Simulation summary

crystal	case	theory	remark	result
a Si dangling bond (backed by three Si) near the interface of SiO2 on Si0.75Ge0.25(001) strained to Si	0.8 Å into the Si0.75Ge0.25 from interface 2, total charge 0, reaction: Si• + H2O → Si-OH + H	r2SCAN+rVV10	one path at one site in one model; the bonds that change differ from those named; the released atom ends up bonded, not free; the reactants have a lower arrangement; not checked against measurements	forward barrier height 0.88 eV; reaction energy ΔEr (EFS − EIS) -0.05 eV
regular Si-Si bond near the nitrided SiO2/Si(001) interface	1.2 Å into the Si from interface 1, total charge 0, reaction: Si-Si + NH3 → Si-NH2 + H-Si	r2SCAN+rVV10	one path at one site in one model; not checked against measurements	forward barrier height 2.08 eV; reverse activation energy 1.40 eV; reaction energy ΔEr (EFS − EIS) 0.68 eV
unsaturated bond on a Ge atom bonded to three other Ge atoms, close to the interface of GeO2 on Ge(001)	1.5 Å into the Ge from interface 2, total charge +1, reaction: Ge-H + H in a bond of the channel → bare Ge + H2	DFT (r2SCAN)	one path at one site in one model; the reactants have a lower arrangement; not checked against measurements	forward barrier height 0.81 eV; reaction energy ΔEr (EFS − EIS) 0.06 eV
near-interface regular oxygen atom, a-SiO2 on a-InGaZnO4, model no. 2	5.7 Å into the amorphous SiO2 from interface 1, total charge +1, reaction: O-H → H on another O, sought towards the channel's middle	DFT (r2SCAN)	one path at one site in one model; may include a change elsewhere in the stack; not checked against measurements	forward barrier height 1.03 eV; reverse activation energy 1.18 eV; reaction energy ΔEr (EFS − EIS) -0.15 eV
O vacancy near the interface of monoclinic-phase HfO2(001) on an amorphous SiO2 layer	2.5 Å into the monoclinic HfO2 from interface 1, total charge +2, reaction: H in the O vacancy + H on a nearby anion → the vacancy + H2	DFT (r2SCAN)	one path at one site in one model; not checked against measurements	forward barrier height 1.06 eV; reverse activation energy 0.64 eV; reaction energy ΔEr (EFS − EIS) 0.41 eV
regular network Zn-O bond near the interface of a-InGa3Zn2O8 with an a-Al2O3 overlayer	0.5 Å into the amorphous InGa3Zn2O8 from interface 2, total charge 0, reaction: Zn-O + H2 → Zn-H + H-O	RPBE	one path at one site in one model; the H2 is bound to the site; the start is hardly a minimum; not checked against measurements	forward barrier height 0.02 eV; reaction energy ΔEr (EFS − EIS) -0.06 eV
a regular Hf-O bond near the interface of amorphous HfO2 on monolayer WSe2	2.4 Å into the amorphous HfO2 from interface 1, total charge 0, reaction: Hf-O + H2O → Hf-OH + H-O	HISS	one path at one site in one model; not checked against measurements	forward barrier height 1.08 eV
a C dangling bond (backed by three Si) near the interface of SiO2 on the polar faces of 4H-SiC (model 4)	0.8 Å into the 4H-SiC from interface 2, the C face, (000-1), of 4H-SiC against SiO2, total charge 0, reaction: C• + H2 → C-H + H	HISS	one path at one site in one model; the reactants have a lower arrangement; the same calculation in HSE06 missed its lab check	forward barrier height 0.22 eV
normal O site near the interface of an amorphous Al2O3 film on amorphous In3GaZn2O8	5.2 Å into the amorphous Al2O3 from interface 2, total charge +1, reaction: O-H → H on another O, sought towards the channel's middle	hybrid DFT (HSE06)	one path at one site in one model; not checked against measurements	forward barrier height 0.11 eV; reverse activation energy 0.14 eV; reaction energy ΔEr (EFS − EIS) -0.03 eV
Si dangling-bond defect of the N_2O≡Si type near the interface of Si2N2O on Si(001)	3.5 Å into the amorphous Si2N2O from interface 1, total charge 0, reaction: Si-H + HF → Si-F + H2	RPBE	one path at one site in one model; not checked against measurements	forward barrier height 1.34 eV
oxygen vacancy (V_O) close to the interface between amorphous HfO2 and amorphous InGa3Zn2O8	2.0 Å into the amorphous HfO2 from interface 2, total charge +1, reaction: H in the O vacancy → the vacancy + H on a nearby anion	hybrid DFT (HSE06)	one path at one site in one model; may include a change elsewhere in the stack; not checked against measurements	forward barrier height 2.35 eV
unsaturated bond on a Ge atom bonded to three other Ge atoms, close to the interface of Al2O3 on Ge(001)	0.7 Å into the Ge from interface 1, the upper (001) face of Ge against Al2O3, total charge +1, reaction: Ge-H → bare Ge + H in a nearby bond	hybrid DFT (HSE06)	one path at one site in one model; the bonds that change differ from those named; an end point may not be fully relaxed; more than one step, with one saddle converged; the path dips below its start; not checked against measurements	forward barrier height 0.34 eV
a Si dangling bond (backed by two Si and one O) near the interface of HfO2/SiO2 on Si(001)	0.5 Å into the Si from interface 4, the lower (001) face of Si against SiO2, total charge 0, reaction: among the atoms of Si-H + HF, a step that breaks Si-H, O-H and Hf-F and forms Si-F, Hf-H and H-H	hybrid DFT (HSE06)	one path at one site in one model; a more direct path may be much lower; the start differs between HSE06 and r2SCAN; not checked against measurements	forward barrier height 3.09 eV
unsaturated bond on a Si atom bonded to three O atoms, close to the interface of SiO2 on Si0.5Ge0.5(001) strained to match Si	3.6 Å into the amorphous SiO2 from interface 2, total charge 0, reaction: Si• + HF → Si-F + H	r2SCAN+rVV10	one path at one site in one model; the released atom ends up bonded, not free; more than one step, with one saddle converged; not checked against measurements	forward barrier height 1.01 eV
regular network Zn-O bond near the interface of a-InGaZn4O7 with an a-HfO2 overlayer	1.9 Å into the amorphous InGaZn4O7 from interface 2, total charge 0, reaction: Zn-O + H2 → Zn-H + H-O	hybrid DFT (HSE06)	one path at one site in one model; may include a change elsewhere in the stack; not checked against measurements	forward barrier height 0.72 eV; reverse activation energy 0.21 eV; reaction energy ΔEr (EFS − EIS) 0.51 eV
an As dangling bond (backed by two Ga and one As) near the interface of Al2O3 on As-terminated GaAs(001)	1.2 Å into the GaAs from interface 1, the upper As-terminated (001) face of GaAs against Al2O3, total charge 0, reaction: As• + H2 → As-H + H	r2SCAN+rVV10	one path at one site in one model; a route with other bond changes is lower; the released atom ends up bonded, not free; not checked against measurements	forward barrier height 0.74 eV; reverse activation energy 0.49 eV